h-yttrium indium oxide, antimony replacing indium (Sb_{In}), sublattice concentration 1/6 / DFT (LDA) (remark: doubtful: it includes the strain energy of another functional's geometry) / substitution energy 2.1 eV
Al₅PdZr (P4/mmm), nickel replacing aluminum (Ni_{Al}) (11-fold site), sublattice concentration 1/20 / DFT-HSE06 / substitution energy -0.6 eV
CoMg₂Sn (P6₃/mmc), antimony replacing tin (Sb_{Sn}), sublattice concentration 1/8 / DFT-PBEsol / substitution energy -0.4 eV
ordered SnS₁.₅Te₀.₅ (P3m1), antimony replacing tellurium (Sb_{Te}), sublattice concentration 1/4 / rev-vdW-DF2 / substitution energy 0.4 eV
ilmenite-type MgGeO3 (R-3), Lu substituting for Mg, 1 in 8 / DFT-PBEsol / substitution energy 0.6 eV
HfS3 (P21/m), Nb substituting for Hf, 1 in 12 / rev-vdW-DF2 (remark: doubtful) / substitution energy 1.9 eV
Hf3Ta2S3Se7 (P3m1), Cl substituting for Se (site 4 of 7), 1 in 21 / HSE06+D3(BJ) / substitution energy -0.4 eV
La3Ru2Zn9 (C2/m), Sr substituting for La (17-fold site), 1 in 6 / DFT-HSE06 / substitution energy 1.0 eV